## anatase titanium(IV) oxide, (110)-plane biaxial strain: -3%
PET-OMat-S (machine-learned potential) results
frequency of the lowest Γ-point optical mode (negative values denote imaginary frequencies): 101.8 cm⁻¹